HfTa₄W₂C₇ (hafnium tantalum tungsten carbide) [R3m], under biaxial strain of -0.75% in the (0001) plane by DFT (r2SCAN) → electronic DOS in a window of about ±0.4 eV centered on the Fermi energy 0.319 states/eV per atom, E(ε) − E(0) 2.302 meV/atom, average of the two in-plane principal stresses (tension taken as positive) -4.425 GPa
ordered Cd₀.₇₅Zn₀.₂₅Se [Pm], 8 GPa by Stillinger-Weber (force field) → volume per atom 23.4 Å3/atom